Relaxed structures from a DFT study of an O vacancy holding one H in amorphous In-Mg oxide (In:Mg = 5:1)

They can include metastable forms and reference structures, such as a clean host or a free molecule. Learned potentials proposed many of the starting structures, and made any amorphous part.

A periodic cell (HIn50Mg10O84, charge +1), relaxed in r2SCAN:
145
Lattice="12.3507 0 0 0 12.3507 0 0 0 12.3507" pbc="T T T"
In 5.083 0.426 0.031
In 8.691 5.804 0.002
O 0.74 11.942 0.035
In 11.496 1.136 0.19
O 5.572 9.242 0.251
In 2.257 6.376 0.384
In 11.827 4.216 0.464
O 9.344 0.424 0.564
O 3.068 4.35 0.609
O 8.58 7.78 0.607
O 1.836 8.684 0.625
O 3.695 11.192 0.775
In 8.348 2.237 0.924
O 5.27 6.436 0.906
O 5.859 2.18 1.029
In 5.531 4.282 1.052
O 7.742 4.325 1.183
O 10.485 2.821 1.275
H 10.31 6.001 1.252
In 8.505 10.986 1.298
O 10.916 10.297 1.449
O 6.51 12.03 1.449
In 6.755 7.835 1.506
In 10.436 8.134 1.553
In 2.019 12.326 1.737
O 12.327 0.898 2.219
In 5.222 10.434 2.206
O 0.576 4.071 2.371
O 2.524 6.503 2.448
O 7.253 9.628 2.506
O 3.031 1.557 2.6
In 2.706 3.642 2.586
O 12.313 7.702 2.648
In 2.076 8.674 2.699
In 5.953 1.253 2.949
O 4.671 4.544 2.9
Mg 4.487 6.508 2.905
Mg 0.754 5.932 3.037
O 4.308 8.643 3.041
O 1.608 10.726 3.05
O 7.954 2.187 3.06
In 11.259 11.659 3.11
O 7.248 6.49 3.167
In 11.495 2.713 3.296
In 8.183 4.464 3.27
O 9.091 11.521 3.304
O 9.751 8.465 3.586
O 10.204 4.469 3.668
O 4.808 11.926 3.7
In 11.621 8.443 4.439
In 8.336 9.8 4.427
O 10.782 1.105 4.485
O 5.237 2.336 4.51
In 8.745 0.879 4.612
O 2.828 3.535 4.706
In 3.307 1.462 4.769
Mg 4.886 4.272 4.842
O 11.811 10.483 4.795
O 0.801 5.737 4.916
O 1.963 8.496 4.867
O 7.191 4.515 5.1
O 4.969 6.501 5.061
In 7.185 6.693 5.248
In 4.338 8.553 5.21
In 1.678 10.636 5.23
In 11.178 5.292 5.322
O 6.326 9.659 5.252
O 1.695 0.367 5.442
O 12.075 3.363 5.412
O 6.975 0.586 5.627
In 5.366 11.559 5.712
Mg 1.495 4.107 5.964
O 9.049 11.267 6.042
O 8.421 8.28 6.114
O 3.636 10.358 6.102
O 11.725 7.431 6.204
Mg 1.449 7.098 6.281
Mg 5.849 2.136 6.386
O 8.91 2.249 6.532
O 9.673 5.53 6.649
O 4.318 0.877 6.683
In 10.982 2.212 6.664
In 11.009 10.966 6.699
O 5.117 4.003 6.846
In 8.07 4.217 6.986
O 2.343 5.502 7.207
Mg 5.077 6.139 7.251
O 4.982 8.215 7.273
O 0.816 10.701 7.276
O 7.072 6.243 7.389
In 10.007 7.5 7.376
In 6.869 9.142 7.374
In 8.004 0.126 7.547
In 1.59 0.456 7.535
O 11.526 0.451 7.482
O 1.721 2.647 7.567
O 6.186 11.158 7.752
O 2.183 8.283 7.914
O 10.715 9.372 8.04
In 3.473 3.796 8.123
O 6.685 1.68 8.243
In 3.672 9.709 8.193
O 11.136 3.31 8.545
In 4.985 0.417 8.766
O 3.138 11.763 8.816
In 0.478 9.294 8.874
O 8.033 4.22 9.082
O 4.414 5.752 9.055
O 9.179 11.84 9.121
Mg 7.885 6.419 9.216
In 2.364 6.481 9.156
O 7.645 8.936 9.298
Mg 11.202 0.041 9.407
O 0.387 7.202 9.368
O 9.705 7.173 9.427
O 0.79 0.787 9.51
O 4.368 2.387 9.501
In 0.572 2.894 9.514
In 6.429 3.039 9.9
O 2.14 4.29 9.868
In 9.661 3.173 10.032
O 4.64 9.45 10.015
In 9.615 9.589 9.987
O 11.517 10.578 10.234
O 1.782 9.976 10.583
O 5.977 12.159 10.615
O 10.503 1.332 10.676
In 11.336 6.636 10.702
In 2.083 12.077 10.701
In 6.491 10.034 10.76
Mg 8.704 0.253 10.933
In 5.157 6.241 10.98
O 7.188 6.266 10.978
O 7.975 2.238 11.118
O 3.261 7.143 11.108
In 3.23 3.156 11.273
O 5.252 4.112 11.318
O 10.246 4.814 11.262
O 8.387 10.588 11.532
O 0.427 2.735 11.672
O 3.188 1.151 11.806
O 11.01 8.38 11.806
In 3.497 9.284 11.776
In 0.076 9.915 12.119
O 0.343 5.945 12.193

A periodic cell (HIn50Mg10O84, charge +1), relaxed in HSE06:
145
Lattice="12.3507 0 0 0 12.3507 0 0 0 12.3507" pbc="T T T"
In 5.061 0.434 0.028
In 8.694 5.751 0.002
O 0.742 11.951 0.03
In 11.502 1.163 0.202
O 5.575 9.227 0.258
In 2.223 6.377 0.37
In 11.745 4.281 0.484
O 9.337 0.432 0.582
O 3.088 4.354 0.601
O 1.856 8.691 0.626
O 8.653 7.669 0.723
O 3.696 11.204 0.755
In 8.361 2.236 0.944
O 5.333 6.432 0.935
O 5.793 2.176 1.045
In 5.524 4.28 1.068
O 7.726 4.304 1.202
H 10.374 5.761 1.205
O 10.469 2.812 1.293
In 8.474 11.017 1.3
O 6.495 12.028 1.425
In 6.803 7.811 1.54
O 10.917 10.338 1.454
In 10.467 8.202 1.607
In 2 12.308 1.742
O 12.311 0.89 2.221
In 5.223 10.427 2.175
O 0.569 4.078 2.363
O 2.513 6.524 2.424
O 7.26 9.617 2.498
O 2.98 1.545 2.61
In 2.687 3.623 2.558
O 12.287 7.659 2.626
In 2.07 8.673 2.694
In 5.936 1.248 2.944
O 4.636 4.554 2.898
Mg 4.463 6.51 2.887
O 7.924 2.174 3.057
Mg 0.765 5.925 3.052
O 4.294 8.645 3.075
O 1.683 10.72 3.051
In 11.207 11.686 3.107
O 7.312 6.479 3.228
In 11.49 2.724 3.292
In 8.186 4.455 3.283
O 9.055 11.533 3.307
O 9.838 8.532 3.644
O 10.192 4.451 3.693
O 4.845 11.906 3.674
In 8.367 9.795 4.429
O 10.753 1.127 4.464
O 5.194 2.328 4.492
In 11.746 8.469 4.457
In 8.731 0.889 4.608
O 2.789 3.539 4.682
In 3.271 1.487 4.769
Mg 4.834 4.264 4.834
O 1.685 8.523 4.829
O 11.809 10.539 4.775
O 0.795 5.73 4.924
O 7.207 4.449 5.121
O 5 6.512 5.069
In 4.516 8.574 5.198
In 1.683 10.643 5.219
In 11.172 5.299 5.321
In 7.219 6.616 5.302
O 6.374 9.724 5.254
O 12.061 3.366 5.421
O 1.716 0.355 5.468
O 6.97 0.619 5.617
In 5.357 11.591 5.694
Mg 1.48 4.11 5.967
O 3.649 10.294 6.049
O 8.383 8.255 6.136
O 9.043 11.274 6.052
O 11.684 7.39 6.196
Mg 1.418 7.093 6.297
Mg 5.818 2.155 6.37
O 8.942 2.209 6.565
O 9.658 5.521 6.638
O 4.313 0.871 6.665
In 11.006 2.207 6.677
In 11.017 10.984 6.667
O 5.047 4.008 6.823
In 8.114 4.161 6.988
O 2.29 5.499 7.239
Mg 5.099 6.127 7.274
O 5.048 8.228 7.274
O 0.82 10.701 7.273
O 7.084 6.152 7.414
In 9.994 7.507 7.364
In 6.897 9.2 7.376
In 7.997 0.157 7.529
O 11.536 0.443 7.481
In 1.583 0.452 7.548
O 1.722 2.633 7.577
O 6.174 11.195 7.722
O 2.205 8.286 7.917
O 10.71 9.395 7.994
In 3.448 3.803 8.124
O 6.676 1.689 8.226
In 3.691 9.702 8.172
O 11.152 3.265 8.563
In 4.975 0.43 8.75
O 3.139 11.76 8.797
In 0.482 9.31 8.862
O 8.06 4.156 9.082
O 4.398 5.77 9.063
O 9.165 11.868 9.115
Mg 7.953 6.271 9.216
In 2.356 6.49 9.166
O 7.637 9.064 9.292
Mg 11.218 0.049 9.408
O 0.394 7.246 9.376
O 9.698 7.186 9.397
O 0.795 0.789 9.521
O 4.401 2.41 9.488
In 0.581 2.895 9.549
In 6.45 3.007 9.91
O 2.16 4.261 9.873
In 9.561 9.731 9.868
In 9.689 3.144 10.049
O 4.625 9.48 10.015
O 11.49 10.557 10.223
O 1.765 9.995 10.588
O 5.936 12.175 10.608
O 10.495 1.3 10.691
In 11.324 6.682 10.694
In 2.091 12.081 10.7
In 6.466 10.069 10.781
Mg 8.72 0.263 10.958
In 5.182 6.239 10.978
O 7.211 6.281 10.97
O 7.983 2.233 11.141
O 3.291 7.132 11.131
O 10.213 4.837 11.192
In 3.293 3.178 11.261
O 5.295 4.121 11.322
O 8.37 10.606 11.541
O 0.319 2.778 11.679
O 3.19 1.175 11.761
In 3.491 9.279 11.767
O 11.098 8.337 11.918
O 0.387 5.879 12.058
In 0.07 9.931 12.111

A periodic cell (In50Mg10O85), relaxed in r2SCAN:
145
Lattice="12.3507 0 0 0 12.3507 0 0 0 12.3507" pbc="T T T"
In 5.08 0.451 0.013
O 0.744 11.977 0.028
In 11.524 1.227 0.187
O 5.575 9.281 0.227
In 2.266 6.389 0.364
In 11.685 4.39 0.535
O 8.559 7.88 0.513
O 9.364 0.436 0.552
O 3.112 4.373 0.6
O 1.847 8.707 0.613
O 3.694 11.223 0.761
In 8.369 2.253 0.913
O 5.28 6.47 0.878
O 5.821 2.201 1.009
In 5.531 4.308 1.033
O 7.72 4.335 1.146
O 10.473 2.822 1.31
O 10.359 5.931 1.327
In 8.531 10.99 1.275
O 10.931 10.278 1.44
O 6.519 12.054 1.42
In 6.77 7.874 1.466
In 10.436 8.059 1.517
In 2.025 0.001 1.731
O 12.344 0.912 2.221
In 5.229 10.463 2.183
O 0.581 4.109 2.381
O 2.528 6.514 2.43
O 7.252 9.663 2.489
O 3.021 1.591 2.595
In 2.704 3.684 2.575
O 0.02 7.77 2.667
In 2.08 8.695 2.693
In 5.963 1.28 2.923
O 4.678 4.579 2.884
Mg 4.499 6.54 2.876
O 7.948 2.2 3.032
Mg 0.747 5.969 3.04
O 4.32 8.667 3.017
O 1.626 10.75 3.049
O 7.257 6.541 3.127
In 11.271 11.665 3.086
In 8.258 4.559 3.187
In 11.529 2.718 3.301
O 9.107 11.543 3.284
O 9.726 8.478 3.55
O 4.817 11.952 3.678
O 10.179 4.344 3.832
In 11.575 8.469 4.416
In 8.339 9.829 4.405
O 10.804 1.105 4.491
O 5.25 2.355 4.493
In 8.759 0.923 4.575
O 2.855 3.566 4.697
In 3.314 1.491 4.756
Mg 4.919 4.295 4.814
O 11.82 10.499 4.786
O 0.818 5.76 4.921
O 2.038 8.514 4.874
O 7.23 4.561 5.031
O 4.986 6.527 5.041
In 7.186 6.725 5.213
In 4.34 8.577 5.194
O 6.338 9.679 5.236
In 1.69 10.654 5.228
O 1.71 0.387 5.437
O 12.14 3.359 5.424
In 11.215 5.284 5.363
O 6.994 0.605 5.602
In 5.381 11.583 5.689
Mg 1.533 4.13 5.966
O 9.056 11.269 6.027
O 8.434 8.295 6.093
O 3.655 10.393 6.095
O 11.734 7.469 6.183
Mg 1.462 7.133 6.276
Mg 5.859 2.152 6.367
O 8.927 2.259 6.509
In 11.001 2.219 6.642
O 4.331 0.9 6.661
O 9.721 5.539 6.701
In 11.014 10.985 6.693
O 5.142 4.025 6.821
In 8.09 4.231 6.918
O 2.367 5.533 7.196
Mg 5.093 6.164 7.232
O 5.004 8.238 7.256
O 0.828 10.719 7.265
O 7.091 6.25 7.356
In 10.019 7.535 7.365
In 6.892 9.167 7.362
In 8.016 0.15 7.524
In 1.588 0.495 7.531
O 11.558 0.465 7.47
O 1.752 2.674 7.569
O 6.187 11.182 7.728
O 2.205 8.312 7.915
O 10.724 9.398 8.041
In 3.499 3.819 8.111
O 6.686 1.695 8.217
In 3.692 9.737 8.176
O 11.16 3.31 8.52
In 4.987 0.438 8.742
O 3.135 11.792 8.803
In 0.487 9.319 8.866
O 8.042 4.204 9.023
O 4.426 5.774 9.031
O 9.199 11.914 9.092
Mg 7.93 6.326 9.178
In 2.363 6.5 9.151
O 0.366 7.211 9.28
O 7.668 9.02 9.28
Mg 11.209 0.07 9.396
O 9.694 7.204 9.406
O 0.797 0.833 9.516
O 4.386 2.405 9.487
In 0.57 2.941 9.559
O 2.172 4.308 9.849
In 6.446 3.046 9.882
In 9.672 3.178 9.999
O 4.649 9.482 9.999
In 9.648 9.547 10.032
O 11.528 10.614 10.223
O 1.785 9.998 10.576
O 5.96 12.183 10.593
O 10.521 1.357 10.671
In 11.348 6.634 10.659
In 6.505 10.074 10.739
In 2.082 12.099 10.693
Mg 8.745 0.274 10.922
O 7.201 6.268 10.929
In 5.175 6.269 10.951
O 7.985 2.246 11.102
O 3.278 7.168 11.088
O 10.211 4.841 11.161
In 3.258 3.187 11.26
O 5.272 4.137 11.29
O 8.404 10.627 11.508
O 0.354 2.857 11.705
O 11.013 8.408 11.731
O 3.18 1.183 11.79
In 3.503 9.305 11.759
O 0.441 5.904 12.008
In 0.069 9.946 12.119
In 8.703 5.847 12.338

A periodic cell (HIn50Mg10O84, charge -1), relaxed in r2SCAN:
145
Lattice="12.3507 0 0 0 12.3507 0 0 0 12.3507" pbc="T T T"
In 5.038 0.383 0.018
O 0.101 6.217 0.031
O 0.817 11.943 0.146
O 5.577 9.163 0.154
In 11.698 1.144 0.354
In 11.901 4.252 0.481
In 2.148 6.451 0.468
O 2.883 4.458 0.565
O 9.603 0.311 0.693
O 8.914 6.98 0.703
O 1.861 8.629 0.725
O 3.696 11.108 0.747
O 5.293 6.357 0.825
O 7.91 4.316 0.855
In 8.616 2.193 0.955
O 5.351 2.166 1.08
In 6.923 7.688 1.086
In 10.895 7.741 1.148
In 5.761 4.228 1.167
O 10.649 2.798 1.313
In 8.595 10.902 1.289
O 6.529 11.949 1.323
O 10.746 9.894 1.359
H 10.691 5.61 1.759
In 2.083 12.207 1.866
In 5.35 10.317 2.13
O 7.391 9.379 2.268
O 12.278 0.78 2.438
In 2.709 3.689 2.526
O 0.554 4.137 2.451
In 8.933 5.437 2.504
O 2.525 6.476 2.55
O 2.8 1.585 2.697
O 7.71 2.163 2.781
O 12.222 7.69 2.813
In 2.141 8.61 2.818
In 5.884 1.211 2.893
O 4.637 4.575 2.853
Mg 4.71 6.548 2.861
O 7.078 6.403 2.969
O 4.41 8.608 3.02
O 1.81 10.633 3.152
Mg 0.764 5.961 3.26
O 8.95 11.448 3.287
In 11.572 2.656 3.354
In 10.928 11.896 3.468
O 4.858 11.867 3.581
O 9.831 3.909 3.769
O 9.587 6.565 4.262
In 10.899 8.446 4.308
In 8.368 9.693 4.286
O 5.106 2.366 4.447
O 10.411 1.285 4.605
In 8.484 2.4 4.679
O 2.695 3.677 4.678
In 3.162 1.597 4.834
Mg 4.706 4.331 4.801
O 11.777 10.527 4.788
O 2.239 8.419 4.96
O 0.454 5.81 5.114
In 7.43 6.409 5.148
O 5.164 6.495 5.066
O 6.426 9.859 5.106
In 10.838 5.145 5.229
In 4.513 8.59 5.193
In 1.675 10.546 5.264
O 12.052 3.321 5.384
O 7.396 4.222 5.392
O 1.666 0.326 5.469
O 7.1 0.915 5.567
In 5.439 11.763 5.602
Mg 1.364 4.205 6.006
O 3.745 10.441 6.052
O 8.405 8.094 6.226
O 11.715 8.059 6.223
Mg 5.823 2.365 6.336
Mg 1.3 7.202 6.272
O 4.316 1.001 6.63
O 8.889 10.918 6.616
In 11.059 2.078 6.656
In 10.997 10.7 6.75
O 9.017 2.468 6.823
O 4.92 4.101 6.764
O 9.97 5.419 7.068
O 2.267 5.533 7.19
Mg 5.138 6.159 7.193
O 5.254 8.347 7.248
In 7.155 9.54 7.166
O 0.845 10.598 7.287
O 11.553 0.268 7.425
In 8.055 0.425 7.417
In 8.16 4.353 7.404
In 10.115 7.473 7.43
In 1.535 0.398 7.545
O 7.082 6.124 7.508
O 1.683 2.621 7.58
O 6.18 11.385 7.656
O 2.311 8.273 7.969
In 3.421 3.8 8.129
In 3.82 9.734 8.081
O 6.591 1.905 8.215
O 10.806 9.341 8.418
O 11.19 3.082 8.57
In 4.909 0.516 8.659
In 0.584 9.155 8.81
O 3.102 11.749 8.786
O 4.416 5.788 9.021
O 9.19 0.593 9.123
In 2.372 6.441 9.115
O 0.32 7.031 9.136
Mg 7.515 7.157 9.104
O 7.602 9.153 9.223
Mg 11.202 0.217 9.388
O 0.795 0.752 9.534
O 9.486 7.118 9.505
O 4.278 2.409 9.569
In 0.586 2.868 9.607
O 8.034 4.163 9.589
In 9.578 2.718 9.865
O 2.129 4.31 9.886
O 4.483 9.537 10.04
In 6.401 2.793 10.122
In 9.578 9.384 10.187
In 11.308 6.474 10.495
O 5.794 12.212 10.517
O 1.436 9.982 10.611
O 10.841 11.064 10.622
In 6.367 10.15 10.707
In 2.104 12.032 10.702
O 10.798 1.442 10.901
O 6.975 6.771 10.931
In 5.003 6.144 11.006
Mg 9.134 0.07 11.075
O 3.126 7.122 11.102
O 10.411 4.68 11.174
O 7.979 1.962 11.303
In 3.162 3.129 11.374
O 5.315 4.082 11.411
O 11.055 8.363 11.438
In 8.471 5.442 11.464
O 8.281 10.534 11.521
O 3.132 1.099 11.813
O 0.681 2.807 11.794
In 3.411 9.248 11.806
In 12.12 10.155 12.064

A periodic cell (HIn50Mg10O84, charge -1), relaxed in HSE06:
145
Lattice="12.3507 0 0 0 12.3507 0 0 0 12.3507" pbc="T T T"
In 5.022 0.39 0.014
O 0.11 6.221 0.045
O 5.582 9.159 0.15
O 0.798 11.959 0.154
In 11.687 1.168 0.363
In 11.892 4.266 0.474
In 2.162 6.439 0.466
O 2.878 4.434 0.564
O 9.587 0.331 0.676
O 8.89 6.993 0.709
O 1.957 8.594 0.746
O 5.32 6.347 0.819
O 3.69 11.121 0.753
O 7.892 4.324 0.876
In 8.614 2.206 0.955
O 5.344 2.161 1.09
In 6.914 7.691 1.121
In 10.864 7.776 1.147
In 5.741 4.221 1.16
O 10.639 2.818 1.306
O 10.722 9.91 1.316
In 8.585 10.932 1.266
O 6.51 11.951 1.306
H 10.667 5.633 1.764
In 2.058 12.184 1.876
In 5.343 10.328 2.119
O 7.379 9.405 2.24
O 12.233 0.784 2.447
O 0.543 4.13 2.442
In 2.691 3.67 2.523
In 8.926 5.449 2.524
O 2.507 6.472 2.551
O 2.769 1.563 2.698
O 7.727 2.135 2.785
O 4.621 4.572 2.846
O 12.168 7.704 2.81
In 2.18 8.601 2.828
In 5.9 1.205 2.889
Mg 4.717 6.539 2.874
O 7.089 6.428 2.997
O 4.437 8.608 3.034
Mg 0.727 5.974 3.219
O 1.823 10.616 3.163
O 8.954 11.45 3.261
In 11.552 2.668 3.352
In 10.907 11.917 3.513
O 4.906 11.86 3.59
O 9.829 3.916 3.771
In 8.368 9.675 4.211
O 9.572 6.547 4.29
In 10.869 8.447 4.324
O 5.107 2.355 4.434
O 10.401 1.306 4.614
In 8.479 2.41 4.684
O 2.689 3.643 4.666
In 3.175 1.578 4.827
Mg 4.686 4.31 4.79
O 11.766 10.544 4.81
O 2.255 8.42 4.962
O 0.458 5.793 5.075
O 5.175 6.497 5.076
O 6.47 9.856 5.114
In 10.845 5.148 5.228
In 7.438 6.405 5.179
In 4.546 8.589 5.204
In 1.685 10.532 5.274
O 12.041 3.319 5.387
O 7.416 4.225 5.404
O 1.708 0.299 5.486
O 7.111 0.921 5.575
In 5.461 11.754 5.609
Mg 1.362 4.199 5.981
O 3.769 10.422 6.053
Mg 1.298 7.183 6.239
O 11.718 8.017 6.202
Mg 5.819 2.358 6.332
O 8.405 8.053 6.312
O 4.335 0.984 6.619
In 11.056 2.09 6.666
O 4.89 4.087 6.747
O 8.909 10.943 6.7
O 9.024 2.473 6.823
In 11.003 10.714 6.769
O 9.996 5.411 7.07
O 2.231 5.524 7.19
Mg 5.145 6.134 7.191
O 5.278 8.354 7.25
In 7.194 9.559 7.163
O 0.848 10.592 7.285
O 11.565 0.282 7.42
In 8.051 0.441 7.426
In 8.195 4.352 7.405
In 10.137 7.466 7.43
In 1.535 0.388 7.549
O 7.072 6.077 7.521
O 1.69 2.6 7.586
O 6.187 11.386 7.654
O 2.327 8.276 7.987
In 3.408 3.79 8.119
In 3.842 9.724 8.081
O 6.585 1.897 8.217
O 10.842 9.334 8.41
O 11.198 3.059 8.591
In 4.908 0.515 8.656
In 0.605 9.155 8.814
O 3.103 11.749 8.785
O 4.397 5.773 9.008
O 9.184 0.637 9.125
In 2.371 6.433 9.105
Mg 7.537 7.159 9.071
O 0.343 7.043 9.186
O 7.596 9.159 9.231
Mg 11.193 0.249 9.379
O 0.794 0.745 9.535
O 9.507 7.144 9.485
O 4.298 2.42 9.554
In 0.595 2.854 9.609
O 8.053 4.144 9.582
In 9.579 2.713 9.872
O 2.134 4.283 9.879
O 4.475 9.561 10.05
In 6.41 2.8 10.106
In 9.568 9.389 10.153
In 11.305 6.506 10.515
O 5.776 12.208 10.521
O 1.395 10 10.628
O 10.802 11.079 10.58
In 6.367 10.16 10.709
In 2.094 12.027 10.7
O 10.791 1.444 10.912
O 6.978 6.725 10.877
In 5.015 6.129 10.985
Mg 9.131 0.081 11.065
O 3.149 7.093 11.1
O 10.398 4.732 11.189
O 7.967 1.988 11.314
In 3.183 3.133 11.357
O 5.314 4.076 11.406
O 11.034 8.382 11.44
In 8.456 5.438 11.489
O 8.277 10.544 11.508
O 3.135 1.106 11.769
O 0.646 2.82 11.788
In 3.442 9.231 11.815
In 12.054 10.211 12.028

A periodic cell (In50Mg10O85), relaxed in r2SCAN:
145
Lattice="12.3507 0 0 0 12.3507 0 0 0 12.3507" pbc="T T T"
In 5.047 0.273 0.031
In 12.101 3.773 0.13
In 11.304 0.522 0.192
O 0.914 11.843 0.152
O 5.5 9.317 0.305
O 3.277 4.367 0.44
O 0.199 5.859 0.4
In 2.234 6.336 0.403
O 9.169 0.445 0.492
O 1.844 8.683 0.652
O 5.21 6.491 0.8
O 5.368 2.208 0.889
In 8.634 2.498 0.908
O 3.677 11.173 0.917
In 5.491 4.316 0.983
O 8.669 7.092 1.014
O 7.65 4.399 1.237
O 10.723 2.623 1.282
In 6.722 7.913 1.32
In 8.415 11.127 1.434
O 10.735 10.463 1.5
O 6.41 12.056 1.546
In 10.386 8.323 1.564
In 2.022 12.231 1.907
O 0.68 3.893 2.245
O 12.297 0.625 2.272
O 7.303 9.608 2.43
In 5.199 10.454 2.372
In 2.726 3.765 2.533
O 2.433 6.383 2.469
O 2.924 1.622 2.599
Mg 0.217 5.882 2.629
O 12.265 7.921 2.56
In 8.58 5.602 2.699
In 5.797 1.425 2.81
O 7.826 2.045 2.821
In 2.034 8.554 2.763
O 4.656 4.563 2.891
O 10.596 5.223 2.929
Mg 4.605 6.545 2.889
O 6.812 6.728 3.138
O 4.293 8.625 3.051
In 11.754 2.502 3.151
O 1.6 10.62 3.161
In 11.171 11.556 3.313
O 9.003 11.523 3.518
O 9.704 8.28 3.571
O 4.705 12.089 3.756
O 10.683 1.137 4.43
In 8.292 9.7 4.394
In 8.584 1.129 4.474
In 11.566 8.157 4.533
O 5.275 2.4 4.561
In 3.302 1.497 4.721
O 2.724 3.584 4.703
O 0.214 6.194 4.743
Mg 4.626 4.299 4.863
O 8.511 5.107 4.868
O 2.133 8.443 4.912
O 11.691 10.303 4.879
In 10.75 5.155 5.009
O 6.236 9.847 5.075
O 11.97 3.394 5.182
O 4.965 6.426 5.155
In 7.164 6.709 5.24
In 4.386 8.573 5.23
In 1.617 10.569 5.295
O 1.68 0.373 5.406
O 7.066 0.566 5.776
In 5.318 11.662 5.757
O 8.341 8.222 5.945
Mg 1.356 4.034 6
O 3.608 10.39 6.115
Mg 1.435 7.134 6.209
O 8.883 2.489 6.306
In 10.979 2.053 6.457
Mg 5.906 2.167 6.462
O 8.797 10.765 6.473
O 12.018 8.124 6.588
O 4.232 0.987 6.755
O 5.153 4.049 6.794
In 10.925 10.601 6.843
O 10.367 5.416 7.015
In 8.488 4.45 7.08
O 2.093 5.498 7.123
O 5.296 8.262 7.211
In 7.151 9.476 7.191
Mg 5.224 6.181 7.252
O 0.768 10.828 7.287
O 10.617 0.236 7.364
O 7.213 6.127 7.382
In 1.986 0.474 7.477
O 1.801 2.667 7.498
In 8.326 0.279 7.553
O 5.858 11.081 7.819
In 10.892 7.163 8.029
O 2.392 8.26 7.962
In 3.544 3.834 8.106
In 3.983 9.718 8.163
O 6.757 1.605 8.293
O 11.068 2.686 8.422
O 10.913 9.408 8.614
In 0.734 9.271 8.753
O 4.362 5.836 8.949
O 3.213 11.715 8.871
In 5.054 0.434 8.962
O 8.246 4.211 9.144
In 2.249 6.394 9.111
Mg 7.87 7.113 9.067
O 0.715 0.746 9.191
O 7.856 9.145 9.157
Mg 11.018 0.471 9.389
In 0.588 2.922 9.427
O 0.257 7.188 9.426
O 9.046 12.046 9.435
O 4.576 2.587 9.59
O 9.692 6.837 9.656
O 2.281 4.27 9.782
In 6.628 3.088 9.867
In 9.92 3.414 10.133
O 4.629 9.285 10.1
In 9.661 10.034 10.187
O 11.846 4.455 10.385
O 1.631 9.978 10.558
In 1.841 12.123 10.612
O 6.175 12.048 10.705
O 6.956 7.214 10.837
In 6.528 9.776 10.762
O 10.901 1.742 10.916
In 5.034 6.428 10.856
O 11.266 11.235 10.909
In 11.285 6.42 11.04
Mg 8.152 0.28 11.06
O 3.067 7.126 11.06
O 8.032 2.289 11.204
O 3.441 0.885 11.277
In 3.124 2.949 11.279
O 6.102 4.612 11.262
O 1.115 2.439 11.6
O 9.84 4.814 11.811
In 8.021 5.66 11.796
In 3.442 9.331 11.824
O 8.275 10.36 11.758
O 11.019 8.38 11.888
In 0.117 9.881 12.156
